Simulation summary

Crystal & Space group & Case & Theory & Remark & Result \\
\hline
Zr3SSe5 & P3m1 & - & GW (G0W0 from PBE) & - & computed bandgap 0.86 eV \\
ordered Zr$_{0.25}$Ti$_{0.75}$O$_2$ & C222 & +1.6% biaxial strain in the (010) plane & GGA-PBE & - & strain energy per atom 4.957 meV/atom; average in-plane stress (σ$_{xx}$ + σ$_{yy}$)/2 (tensile > 0) 4.014 GPa \\
MgGeO$_3$ & I4/mcm & at 2.5 GPa & GGA-PBE & doubtful & harmonic average of the effective mass of holes over crystal directions 2.094 m_0 \\
Cu$_2$ScGaO$_4$ & P$\bar{3}$m1 & - & GGA-PBE & - & K$_0$ 138 GPa \\
ordered In$_{0.5}$Ga$_{0.5}$As & Cm & Cm order with 39% unlike pairs & GFN1-xTB (tight binding) & - & mean atomic volume 24.9 Å³ per atom \\
Pt2NiGe2 & Amm2 & +1% uniaxial strain along [100] & r²SCAN & - & computed bandgap 0.00 eV \\
Al$_2$B$_2$N$_3$P & P3m1 & - & PBE+D3(BJ) & - & DOS within ~0.2 eV of E$_F$ 0.223 states/eV per atom \\
PdCoOS & R3m & +1% biaxial strain in the (11-20) plane & GGA-PBE & doubtful & DOS within ~0.2 eV of E$_F$ 0.419 states/eV per atom \\
Lu$_2$MoN$_2$O$_2$ & P$\bar{6}$m2 & at 2.5 GPa & GGA-PBE & doubtful & near-E$_F$ spin polarization -40.93 % \\
ordered YGa$_{0.5}$Al$_{0.5}$N$_2$ & Cm & - & HSE06@PBE & - & computed lowest direct bandgap 2.506 eV \\
SbGaSe$_2$Te & Cm & - & PBE+D3(BJ) & - & a 18.89 angstrom; b-axis lattice constant 3.933 angstrom; unit-cell parameter c 6.914 angstrom; ρ 6.207 g/cm³; mean distance to the closest neighbouring atom 2.739 angstrom; cell angle beta (conventional cell) 96.38 degrees \\
In8P5As3 & Pm & +0.8% uniaxial strain along [100] & GGA-PBE & - & strain energy per atom 0.483 meV/atom; uniaxial stress σ (positive in tension) 0.754 GPa \\